r2SCAN+rVV10 predicts that a surface O atom (bonded to Si; accepting an H bond from N, accepting an H bond from O; level with the adsorbate-free surface's top heavy atom) beside reacted Zr(NEtMe)4 (turned into C12H34N4Zr (with H2 from the slab, on O)) on α-cristobalite SiO2(101) surface with 4.9 single silanol groups per nm² (coverage 0.61 per nm²) (remark: other products may be lower) has a d_O-Si of 1.57 Å, a H···A contact length of the accepted hydrogen bond (D = O) of 1.71 Å and a H···A contact length of the accepted hydrogen bond (D = N) of 1.70 Å.